Calculated properties

## Li3Rh4AgCd4Sn4 (P-43m, cubic), (110)-oriented surface
RPBE results
ΔE_ads(CO) at the RPBE level: -1.37 eV

## Ir3Sb3Te8 (Cmcm, orthorhombic), (010)-oriented surface
RPBE results
ΔE_ads(CO) at the RPBE level: -0.01 eV
ΔE_ads(COOH) at the RPBE level: 0.45 eV
CO adsorption energy minus COOH adsorption energy using the RPBE functional: -0.46 eV

## molybdenum nickel zinc boride (MoNi20Zn2B6) (Fm-3m, cubic), (111)-oriented surface
RPBE results
ΔE_ads(CO) at the RPBE level: -1.54 eV

## Ti-Rh-Al compound TiRh3Al2 (P4/nmm, tetragonal), (001)-oriented surface
RPBE results
ΔE_ads(CO) at the RPBE level: -0.78 eV

## Ir2Ga2Al (I4/mmm), (001) surface
RPBE results
ΔE_ads(CO) at the RPBE level: -0.81 eV

## Ta2InC (R-3m), (0001) surface, slab: large
RPBE results
ΔE_ads(CO) at the RPBE level: -0.01 eV

## B2 YIr (Pm-3m, cubic), (110)-oriented surface, slab: large
RPBE results
ΔE_ads(CO) at the RPBE level: -2.06 eV

## Sn2AsTe (P2/m, monoclinic), (001)-oriented surface
RPBE results
ΔE_ads(CO) at the RPBE level: -0.01 eV
ΔE_ads(COOH) at the RPBE level: 0.16 eV
CO adsorption energy minus COOH adsorption energy using the RPBE functional: -0.16 eV

## orthorhombic Ni4B3, (013)-oriented surface
RPBE results
ΔE_ads(CO) at the RPBE level: -1.34 eV

## Pt-Zn-Al compound Pt2ZnAl (P4/mmm, tetragonal), (111)-oriented surface
RPBE results
ΔE_ads(CO) at the RPBE level: -0.68 eV

## Ti-Ir-Ga compound Ti2Ir3Ga (C2/m, monoclinic), (310)-oriented surface
RPBE results
ΔE_ads(CO) at the RPBE level: -1.45 eV

## titanium tantalum aluminum carbide (Ti2TaAl2C2) (R-3m, rhombohedral), (0001)-oriented surface, slab: large
RPBE results
ΔE_ads(CO) at the RPBE level: -0.65 eV

## ordered ScHf0.5Ti0.5Ir2 (P4/mmm, tetragonal), (104)-oriented surface
RPBE results
ΔE_ads(CO) at the RPBE level: -1.69 eV

## chromium(III) tetraphosphate (P21/c, monoclinic), (100)-oriented surface
RPBE results
ΔE_ads(CO) at the RPBE level: -0.20 eV

## La-Y-Ir compound La2YIr (Pnma, orthorhombic), (010)-oriented surface
RPBE results
ΔE_ads(CO) at the RPBE level: -2.03 eV

## scandium zirconium molybdenum nitride (Sc2ZrMoN4) (Pmmn, orthorhombic), (001)-oriented surface
RPBE results
ΔE_ads(CO) at the RPBE level: -1.54 eV

## Mg-Pt compound MgPt (P4/mmm, tetragonal), (101)-oriented surface
RPBE results
ΔE_ads(CO) at the RPBE level: -1.02 eV

## titanium molybdenum nitride (TiMoN2) (Pmm2, orthorhombic), (101)-oriented surface
RPBE results
ΔE_ads(CO) at the RPBE level: -2.11 eV

## Ta2BN (Cmcm), (010) surface
RPBE results
ΔE_ads(CO) at the RPBE level: -0.97 eV

## Ni-Ga-Al compound Ni3Ga3Al (Ia-3d, cubic), (110)-oriented surface
RPBE results
ΔE_ads(CO) at the RPBE level: -1.08 eV

## Zr5Pd6Sn9 (P2221), (100) surface, slab: large
RPBE results
ΔE_ads(CO) at the RPBE level: -0.02 eV

## rubidium chromium oxide (Rb3Cr7O12) (C2/m, monoclinic), (001)-oriented surface
RPBE results
ΔE_ads(CO) at the RPBE level: -0.49 eV
ΔE_ads(H2O) at the RPBE level: -0.88 eV
CO adsorption energy minus H2O adsorption energy using the RPBE functional: 0.39 eV

## Mn-Rh-Ga-Al compound MnRh2Ga2Al2 (R-3m, rhombohedral), (01-15)-oriented surface
RPBE results
ΔE_ads(CO) at the RPBE level: -1.05 eV